Simulation summary

RPBE predicts that a (001) slab of MgZrIr2Sb2 (magnesium zirconium iridium antimonide) in P-4m2 has a RPBE dissociative adsorption energy of CH4 (adjacent fragments) of 0.21 eV. r²SCAN+rVV10 predicts that NaHf3Pd5 intermetallic in P4/nmm has an atomic volume of 18.3 Å³ per atom. r²SCAN+rVV10 predicts that Na2BaSiTe4 in I-42m has a crystallographic density Dx of 4.69 g cm⁻³, an E_compound − E_competing phases of 8 meV/atom and an energy of cohesion of 3.44 eV atom⁻¹. r²SCAN+rVV10 gives Tl3ICl2 in P4/mmm an atomic volume of 30.3 Å³ per atom. DFT (r2SCAN) gives elpasolite-type Cs2AgInF6 a theoretical band gap Eg of 2.76 eV. DFT (r2SCAN) predicts that LuIrSb (lutetium iridium antimonide) in F-43m has a theoretical band gap Eg of 0.00 eV. r²SCAN+rVV10 gives barium tellurite in P2_1/m a crystallographic density Dx of 5.67 g cm⁻³, an E_compound − E_competing phases of -23 meV/atom and an energy of cohesion of 4.81 eV atom⁻¹. DFT (r2SCAN) gives FeCo2Si6 (iron cobalt silicide) in Immm (remark: the magnetic order is undecided) a maximum atomic magnetic moment μ_max of 0.67 μ_B, a net magnetization of 0.00 T, a magnitude of the spin polarization at the Fermi level of 0.0 % and an energy change from FM to the most stable non-FM ordering of -2 meV per magnetic atom.